Computed values

| formula | system | functional | remark | reaction energy of the ligand's uptake [eV] |
|---|---|---|---|---|
| (-111) HfF4 surface | reaction HfH* + F* + H2(g) → HfH2* + HF(g) at a top Hf atom (originally bonded to 6 F), 1.78 nm² surface cell | r2SCAN+rVV10 | not checked against measurements | 2.16 |
| amorphous GaF3 | reaction Ga* + PMe3(g) → Ga(PMe3)* at a top Ga atom (originally bonded to 5 F), 1.39 nm² cell | HSE06-D3(BJ)//r2SCAN+rVV10 | not checked against measurements; a state may be metastable; one site of one small amorphous model | -1.88 |
| α-AlF3(01-12), five-coordinated site | reaction Al* + F* + iPrOH(g) → Al(OiPr)* + HF(g) at a top Al atom (originally bonded to 5 F), 1.92 nm² surface cell | HSE06-D3(BJ)//r2SCAN+rVV10 | not checked against measurements | -0.05 |
| clean Sc2O3(111) surface of the bixbyite phase | reaction Sc(Me2amd)2* + H(Me2amd)(g) → Sc(Me2amd)3* + H* (on O) (Me2amd = N,N'-dimethylacetamidinate) at a top Sc atom (originally bonded to 5 O), 1.67 nm² surface cell | rev-vdW-DF2//r2SCAN+rVV10 | not checked against measurements; a state may be metastable | -0.06 |
| (001) SnF4 surface | reaction Sn(HCOO)* + F* + HCOOH(g) → Sn(HCOO)2* + HF(g) at a top Sn atom (originally bonded to 6 F), 1.65 nm² surface cell | r2SCAN+rVV10 | not checked against measurements | 0.07 |
| NiF2(110) | reaction Ni* + F* + C2H6(g) → Ni(C2H5)* + HF(g) at a top Ni atom (originally bonded to 5 F), 1.20 nm² cell | rev-vdW-DF2//r2SCAN+rVV10 | not checked against measurements | 1.38 |
| (111) BaF2 surface | reaction BaH* + F* + SiH4(g) → BaH2* + SiH3F(g) at a top Ba atom (originally bonded to 7 F), 1.48 nm² surface cell | RPBE//r2SCAN+rVV10 | not checked against measurements | 1.35 |
| (10-14) NiCl2 surface | reaction Ni(NH2)* + Cl* + NH3(g) → Ni(NH2)2* + HCl(g) at a top Ni atom (originally bonded to 5 Cl), 1.44 nm² surface cell | RPBE//r2SCAN+rVV10 | not checked against measurements; its electronic state is in doubt | 0.79 |